Calculated properties

| Formula | Symmetry | Case | Method | Remark | Result |
|---|---|---|---|---|---|
| tetragonal CrFe₂AuN | P4/mmm, #123 | - | PBEsol | - | atomic volume 11.3 A^3/atom |
| tetragonal Ni₂Cu₂Al₃ | I4mm, #107 | - | r²SCAN | - | atomic volume 12.1 A^3/atom |
| rhombohedral Zn₇S₂Se₂Te₃ | R3m, #160 | - | PET-OMat-S+D3(BJ) (machine-learned potential) | - | VRH shear modulus G 25.46 GPa; Hill-averaged Young's modulus 66.50 GPa; elastic constant C11 96.73 GPa; elastic constant C12 38.12 GPa; elastic constant C13 33.88 GPa; elastic constant C33 109.1 GPa |
| Te2As2Se | R-3m | - | r2SCAN+D3(BJ) | doubtful | mh* (harmonic average over directions) 0.248 mₑ |
| rhombohedral LaTlSeTe | R3m, #160 | - | PBEsol | - | theoretical minimum direct band gap 1.867 eV |
| rhombohedral Pb₃CdTe₄ | R3̄m, #166 | - | GFN1-xTB (tight binding) | - | lowest Γ-point phonon frequency excluding acoustic modes (imaginary reported as negative) 54.55 cm-1 |
| orthorhombic Ti₅Zn₃ | Cmmm, #65 | - | PBEsol | without LO-TO splitting | highest-frequency Γ mode without LO–TO splitting 280 cm-1 |
| orthorhombic Bi₂TeO₆ | Aea2, #41 | +0.75% biaxial strain parallel to (001) | PBEsol | - | effective mass of electrons 0.46 mₑ |